* Ba₂PbTeO₆ in R3̄, rhombohedral: HSE06 computed direct band gap 4.15 eV, theoretical density 7.24 g cm⁻³, energy above the lowest-energy combination of other phases -13 meV/atom
* LaBeBO₄ in P6₃, hexagonal: HSE06 computed direct band gap 6.13 eV
* Al2(BO3)F3 in P321: HSE06 computed direct band gap 9.12 eV
* LaSiPS₂ in Cc, monoclinic: HSE06 computed direct band gap 2.79 eV
* Zn₃MnO₄ in P3m1, trigonal: HSE06+D3 computed direct band gap 1.63 eV, theoretical density 5.47 g cm⁻³
* HfSnO₄ in P2₁2₁2, orthorhombic: r2SCANh computed direct band gap 4.80 eV, theoretical density 8.35 g cm⁻³, energy above the lowest-energy combination of other phases 39 meV/atom
* PdCl2 in R-3: PBE computed direct band gap 1.52 eV
* LuCoH₄ in Cmcm, orthorhombic: r2SCAN computed direct band gap 0.52 eV